single Ru adatom on Cu-substituted W(110) (Cu in 1/4 of the top layer) / r2SCAN+rVV10 (remark: the added element's arrangement is assumed) / shortest distance to an W atom at the most stable adsorption site 2.39 Å / adsorption height at the most stable site, measured from the clean surface's topmost atom 1.77 Å / Bader partial charge at the energetically preferred site -0.63 e / abs(ms) of the adatom from Hirshfeld partitioning, lowest-energy adsorption site 0.00 Bohr magnetons